| Crystal | Symmetry | Case | Theory | Remark | ω$_{max}$(Γ) [cm-1] |
|---|---|---|---|---|---|
| Pd5In | Cmmm | - | PET-OMat-S (machine-learned potential) | without LO-TO splitting | 192 |
| AgMgRhH6 | F-43m | on the lattice of NaMgRhH6 | DFT (PBEsol) | without LO-TO splitting | 1941 |
| LiInSi2O6 | C222 | - | DFT (PBEsol) | without LO-TO splitting | 1095 |
| SrCaZnAs$_2$ | Cmc2$_1$ | -0.8% biaxial strain in the (100) plane | PET-OMAD-S (machine-learned potential) | without LO-TO splitting | 260 |
| Ca$_2$ZnAsSb | Cmc2$_1$ | - | r2SCAN meta-GGA | without LO-TO splitting | 237 |
| rubidium hydrogen sulfide (RbHS) | Cmcm | at 1.5 GPa | r2SCAN meta-GGA | without LO-TO splitting | 2637 |
| Bi$_2$Te$_5$ | Fdd2 | - | DFT (PBEsol) | without LO-TO splitting | 148 |
| TaV3Ga2C2 | P3m1 | - | MACE-MPA-0 (machine-learned potential) | without LO-TO splitting | 552 |
| Sr4GeTeI2 | P2/m | -1.5% uniaxial strain along [100] | DFT (PBEsol) | without LO-TO splitting | 163 |
| AgHg$_2$BSe$_4$ | I$\bar{4}$ | +1.6% biaxial strain in the (001) plane, other dimensions held | DFT (PBEsol) | without LO-TO splitting | 518 |
| MgCd2Zn2S5 | Imm2 | - | r2SCAN meta-GGA | without LO-TO splitting | 390 |
| GaAl$_2$P$_2$As | P3m1 | at 2 GPa | r2SCAN meta-GGA | without LO-TO splitting | 453 |
| ScInS$_2$ | P6$_3$/mmc | - | r2SCAN meta-GGA | without LO-TO splitting | 367 |
| LaAgSi2 | Cmcm | - | SevenNet-0 (machine-learned potential) | without LO-TO splitting | 378 |
| InAl7As5Sb3 | R3m | - | r2SCAN meta-GGA | without LO-TO splitting | 379 |
| ZrNi$_2$Si$_2$ | I4/mmm | - | HSEsol | without LO-TO splitting | 495 |
| YTiB4 | P6/mmm | - | HSE12 | without LO-TO splitting | 835 |
| K2PI5 | I4mm | - | DFT-LDA | without LO-TO splitting | 332 |
| lithium hydrogen selenide (LiHSe) | P$\bar{1}$ | on the lattice of InHSe | r2SCAN+D3(BJ) | without LO-TO splitting | 4401 |
| CaAuZn$_2$Sn | I4mm | - | HISS | without LO-TO splitting | 174 |
| manganese diantimonide (MnSb$_2$) | Pnnm | - | PET-OMat-S (machine-learned potential) | without LO-TO splitting | 284 |
| AuNCO | Cmcm | - | r2SCAN+D4 | without LO-TO splitting | 2196 |
| rock-salt tin(II) sulfide | - | - | WC | without LO-TO splitting | 43 |
| MgZnTe$_2$ | P$\bar{4}$m2 | -2.25% biaxial strain in the (001) plane | r2SCAN+D4 | without LO-TO splitting | 317 |
| NaMg2AlS4 | I-42m | -1.2% biaxial strain in the (100) plane | DFT (PBEsol) | without LO-TO splitting | 445 |
| CsRbMg$_2$Bi$_2$ | P4mm | - | HSE06 hybrid DFT | without LO-TO splitting | 243 |
| AlLa$_2$Y | I$\bar{4}$m2 | - | HISS | without LO-TO splitting | 170 |
| RbBaAs | P63/mmc | - | DFT (PBEsol) | without LO-TO splitting | 119 |
| In2GaAl2P5 | R3m | - | GFN1-xTB (tight binding) | without LO-TO splitting | 394 |
| YCu$_2$GeSi | I4mm | - | DFT (PBEsol) | without LO-TO splitting | 386 |
| CaNi$_4$O$_8$ | R$\bar{3}$m | -1.5% uniaxial strain along [0001], other dimensions held | DFT (PBEsol) | without LO-TO splitting | 608 |
| Cu5Si | P-62m | - | HISS | without LO-TO splitting | 285 |